First-principles data

## CaCoAgSi2 (I-4m2)
SevenNet-0 (machine-learned potential) results
remark: without LO-TO splitting
ω$_{max}$(Γ): 380 cm-1

## NbMnGa (I4mm)
GGA-PBEsol results
remark: without LO-TO splitting
ω$_{max}$(Γ): 275 cm-1

## CdMnSe$_2$ (R3m)
LDA results
remark: not the ground state; without LO-TO splitting
ω$_{max}$(Γ): 226 cm-1

## In$_3$GaP$_2$Sb$_2$ (Pm)
MACE-MPA-0 (machine-learned potential) results
remark: without LO-TO splitting
ω$_{max}$(Γ): 288 cm-1

## HgBe$_6$Te$_7$ (I$\bar{4}$m2)
MACE-MPA-0 (machine-learned potential) results
remark: without LO-TO splitting
ω$_{max}$(Γ): 542 cm-1

## Rh$_7$Zn (Fm$\bar{3}$m)
GGA-PBEsol results
remark: without LO-TO splitting
ω$_{max}$(Γ): 266 cm-1

## Ga$_4$AlInN$_6$ (R3)
GGA-PBEsol results
remark: without LO-TO splitting
ω$_{max}$(Γ): 702 cm-1

## Zr$_4$TaN$_4$ (I4/m)
PET-OMat-S (machine-learned potential) results
remark: without LO-TO splitting
ω$_{max}$(Γ): 553 cm-1